According to r2SCAN, Pt3Li(111) (space group No. 221) has a surface formation energy of 1.59 J/m2. According to r²SCAN+rVV10, WNb3Se8 (space group No. 8) has a ρ of 6.91 g/cc, an energy above the convex hull of competing phases of 9 meV/atom, a cohesive energy of 5.07 eV per atom and a density of states at the Fermi energy of 0.20 per eV per atom. At the r²SCAN+rVV10 level, defect chalcopyrite Ga2CdTe4 shows an elastic shear modulus of 18 GPa and an elastic modulus of 46 GPa. At the RPBE level, the (100) surface of Fe3Co4Al (space group P4/mmm) shows a RPBE adsorption energy of H of -0.55 eV, a RPBE adsorption energy of N of -0.50 eV and a hydrogen adsorption energy minus nitrogen adsorption energy calculated with the RPBE functional of -0.053 eV. At the RPBE level, AlNi2Ho2(112) (space group No. 71) (remark: on (112), next to Ho and Ni) shows an Ea(N2(g) dissociative adsorption, RPBE) of 0.18 eV. At the r²SCAN+rVV10 level, Zn2Si2AsP3 (space group C2) shows an electron density-of-states effective mass of 0.61 m_e, a hole density-of-states effective mass of 0.48 m_e, a smallest splitting between the lowest and next conduction bands near the conduction band minimum of 0.24 eV, an effective electron mass mn* in the direction of lowest mass of 0.29 m_e, a heaviest principal electron mass of 0.53 m_e and an absolute CBM offset between spin channels of 0.00 eV. According to RPBE, CuGeAsS(11-20) (space group No. 160) has a RPBE adsorption energy of H of 0.03 eV. According to G0W0 with spin-orbit coupling, Ti16Bi7SbO44 (space group No. 1) has a calculated energy band gap of 3.89 eV.